Calculated properties

gaseous CF3COF, name: trifluoroacetyl fluoride; binary-encounter-Bethe (BEB) theory on Hartree-Fock orbitals with an ωB97M-V threshold (remark: not checked against measurements); electron energy at the peak of the ionization cross section: 124 eV
gaseous HOCl, name: hypochlorous acid; binary-encounter-Bethe (BEB) theory on Hartree-Fock orbitals with an ωB97M-V threshold (remark: not checked against measurements); electron energy at the peak of the ionization cross section: 82 eV
gaseous SnOF2, name: difluorooxotin; binary-encounter-Bethe (BEB) theory on Hartree-Fock orbitals with an ωB97M-V threshold (remark: not checked against measurements); electron energy at the peak of the ionization cross section: 99 eV
gaseous nHexNH2, name: hexylamine; binary-encounter-Bethe (BEB) theory on Hartree-Fock orbitals with an ωB97M-V threshold (remark: not checked against measurements); electron energy at the peak of the ionization cross section: 76 eV
gaseous CH2FCN, name: fluoroacetonitrile; binary-encounter-Bethe (BEB) theory on Hartree-Fock orbitals with an ωB97M-V threshold (remark: not checked against measurements; its ionization threshold is unsure); electron energy at the peak of the ionization cross section: 96 eV
gaseous i-C3F7, name: heptafluoroisopropyl radical; binary-encounter-Bethe (BEB) theory on Hartree-Fock orbitals with an ωB97M-V threshold (remark: not checked against measurements); electron energy at the peak of the ionization cross section: 127 eV
gaseous CF2Cl, name: chlorodifluoromethyl radical; binary-encounter-Bethe (BEB) theory on Hartree-Fock orbitals with an ωB97M-V threshold (remark: not checked against measurements); electron energy at the peak of the ionization cross section: 97 eV
gaseous tBuOH, name: tert-butanol; binary-encounter-Bethe (BEB) theory on Hartree-Fock orbitals with an ωB97M-V threshold (remark: not checked against measurements); electron energy at the peak of the ionization cross section: 80 eV
gaseous CH2FO, name: fluoromethoxy radical; binary-encounter-Bethe (BEB) theory on Hartree-Fock orbitals with an ωB97M-V threshold (remark: not checked against measurements); electron energy at the peak of the ionization cross section: 106 eV
gaseous CH2CN, name: cyanomethyl radical; binary-encounter-Bethe (BEB) theory on Hartree-Fock orbitals with an ωB97M-V threshold (remark: not checked against measurements); electron energy at the peak of the ionization cross section: 82 eV
gaseous CFCl3, name: trichlorofluoromethane; binary-encounter-Bethe (BEB) theory on Hartree-Fock orbitals with an ωB97M-V threshold (remark: not checked against measurements); electron energy at the peak of the ionization cross section: 81 eV
gaseous NEt, name: ethylnitrene; binary-encounter-Bethe (BEB) theory on Hartree-Fock orbitals with an ωB97M-V threshold (remark: not checked against measurements); electron energy at the peak of the ionization cross section: 80 eV
gaseous (CF3)2CO, name: hexafluoroacetone; binary-encounter-Bethe (BEB) theory on Hartree-Fock orbitals with an ωB97M-V threshold (remark: not checked against measurements); electron energy at the peak of the ionization cross section: 124 eV
gaseous CS, name: carbon monosulfide; binary-encounter-Bethe (BEB) theory on Hartree-Fock orbitals with an ωB97M-V threshold (remark: not checked against measurements); electron energy at the peak of the ionization cross section: 66 eV
gaseous (SiMeCl2)2, name: 1,1,2,2-tetrachloro-1,2-dimethyldisilane; binary-encounter-Bethe (BEB) theory on Hartree-Fock orbitals with an ωB97M-V threshold (remark: not checked against measurements); electron energy at the peak of the ionization cross section: 71 eV
gaseous thd, name: the neutral radical of the 2,2,6,6-tetramethyl-3,5-heptanedionato ligand; binary-encounter-Bethe (BEB) theory on Hartree-Fock orbitals with an ωB97M-V threshold (remark: not checked against measurements); electron energy at the peak of the ionization cross section: 82 eV
gaseous Si3Cl8, name: octachlorotrisilane; binary-encounter-Bethe (BEB) theory on Hartree-Fock orbitals with an ωB97M-V threshold (remark: not checked against measurements); electron energy at the peak of the ionization cross section: 72 eV
gaseous CO, name: carbon monoxide; binary-encounter-Bethe (BEB) theory on Hartree-Fock orbitals with an ωB97M-V threshold (remark: not checked against measurements); electron energy at the peak of the ionization cross section: 98 eV
gaseous 1-C4F8, name: octafluoro-1-butene; binary-encounter-Bethe (BEB) theory on Hartree-Fock orbitals with an ωB97M-V threshold (remark: not checked against measurements); electron energy at the peak of the ionization cross section: 124 eV
gaseous Hacac, name: acetylacetone (enol); binary-encounter-Bethe (BEB) theory on Hartree-Fock orbitals with an ωB97M-V threshold (remark: not checked against measurements); electron energy at the peak of the ionization cross section: 85 eV
gaseous cyclopentanone; binary-encounter-Bethe (BEB) theory on Hartree-Fock orbitals with an ωB97M-V threshold (remark: not checked against measurements); electron energy at the peak of the ionization cross section: 82 eV
gaseous iPr-amd, name: the neutral radical of the N,N'-diisopropylacetamidinato ligand; binary-encounter-Bethe (BEB) theory on Hartree-Fock orbitals with an ωB97M-V threshold (remark: not checked against measurements); electron energy at the peak of the ionization cross section: 78 eV
gaseous MeSO3H, name: methanesulfonic acid; binary-encounter-Bethe (BEB) theory on Hartree-Fock orbitals with an ωB97M-V threshold (remark: not checked against measurements); electron energy at the peak of the ionization cross section: 96 eV
gaseous CF3CH2CH3, name: 1,1,1-trifluoropropane; binary-encounter-Bethe (BEB) theory on Hartree-Fock orbitals with an ωB97M-V threshold (remark: not checked against measurements); electron energy at the peak of the ionization cross section: 100 eV
gaseous CF3CH=CHF, name: (E)-1,3,3,3-tetrafluoropropene; binary-encounter-Bethe (BEB) theory on Hartree-Fock orbitals with an ωB97M-V threshold (remark: not checked against measurements); electron energy at the peak of the ionization cross section: 112 eV
gaseous CH3, name: methyl radical; binary-encounter-Bethe (BEB) theory on Hartree-Fock orbitals with an ωB97M-V threshold (remark: not checked against measurements); electron energy at the peak of the ionization cross section: 72 eV
gaseous CF2CFCF2, name: pentafluoroallyl radical; binary-encounter-Bethe (BEB) theory on Hartree-Fock orbitals with an ωB97M-V threshold (remark: not checked against measurements); electron energy at the peak of the ionization cross section: 117 eV
gaseous SnHCl, name: chlorohydridotin; binary-encounter-Bethe (BEB) theory on Hartree-Fock orbitals with an ωB97M-V threshold (remark: not checked against measurements); electron energy at the peak of the ionization cross section: 57 eV
gaseous dmae, name: 2-dimethylaminoethoxyl radical; binary-encounter-Bethe (BEB) theory on Hartree-Fock orbitals with an ωB97M-V threshold (remark: not checked against measurements); electron energy at the peak of the ionization cross section: 82 eV
gaseous CH2OH, name: hydroxymethyl radical; binary-encounter-Bethe (BEB) theory on Hartree-Fock orbitals with an ωB97M-V threshold (remark: not checked against measurements); electron energy at the peak of the ionization cross section: 85 eV
gaseous nPrSH, name: 1-propanethiol; binary-encounter-Bethe (BEB) theory on Hartree-Fock orbitals with an ωB97M-V threshold (remark: not checked against measurements); electron energy at the peak of the ionization cross section: 70 eV
gaseous SnHCl2, name: dichlorohydridotin; binary-encounter-Bethe (BEB) theory on Hartree-Fock orbitals with an ωB97M-V threshold (remark: not checked against measurements); electron energy at the peak of the ionization cross section: 64 eV